Computed values

Calculations on gaseous RuCl3(NH2)⁺ (doublet, cation of: amidotrichlororuthenium) with ωB97X-D3(BJ) yield a Hirshfeld charge on the Ru atom of 0.70 e, a least positive Hirshfeld charge on one Cl atom of 0.02 e, a most positive Hirshfeld charge on one Cl atom of 0.03 e, a Hirshfeld charge on the amido ligand of 0.22 e, a Hirshfeld spin population on the Ru atom of 0.56 and a lowest Hirshfeld spin population on one Cl atom of 0.09.
With ωB97X-D3(BJ), we obtain for gaseous Ru(OH)3 (name: trihydroxoruthenium) a Hirshfeld charge on the Ru atom of 0.58 e, a Hirshfeld charge on each hydroxo ligand of -0.19 e, a Hirshfeld spin population on the Ru atom of 0.95 and a Hirshfeld spin population on each hydroxo ligand of 0.03.
With ωB97X-D3(BJ), we obtain for gaseous Ru(O2CH)3⁻ (singlet, anion of: tris(formato)ruthenium) a Hirshfeld charge on the Ru atom of 0.38 e and a Hirshfeld charge on each formato ligand of -0.46 e.
Calculations on gaseous Ru(C6H6)(chd) (name: (benzene)(1,3-cyclohexadiene)ruthenium) with ωB97X-D3(BJ) yield a Hirshfeld charge on the Ru atom of 0.32 e, a Hirshfeld charge on the benzene ligand of -0.03 e and a Hirshfeld charge on the 1,3-cyclohexadiene ligand of -0.29 e.
Calculations on gaseous Ru(N2)⁻ (doublet, anion of: (dinitrogen)ruthenium) with ωB97X-D3(BJ) yield a Hirshfeld charge on the Ru atom of -0.61 e, a Hirshfeld charge on the dinitrogen ligand of -0.39 e, a Hirshfeld spin population on the Ru atom of 1.08 and a Hirshfeld spin population on the dinitrogen ligand of -0.08.